{"compound": "Ta3Ag2", "space_group": "Fmmm", "method": "r²SCAN+SOC", "volume per atom [Å³ per atom]": 18}
{"compound": "monoclinic RbVOBr4", "space_group": "C2, monoclinic", "system": "O_{i}× center, cell size N_atoms = 28", "method": "rVV10", "theoretical energy gap between occupied and unoccupied states [eV]": 0.588}
{"compound": "HgCrF6", "space_group": "R-3", "system": "neutral Cr vacancy, 32-atom cell", "method": "LDA+U", "net spin magnetic moment per cell [Bohr magnetons]": 2, "maximum atom-resolved spin moment [Bohr magnetons]": 1.130}
{"compound": "cubic Fr2RbGaF6", "space_group": "Fm-3m, cubic", "system": "Al_{Ga} center, 1 in every 4 substituted", "method": "r²SCAN", "ΔE_sub [eV]": -3.7}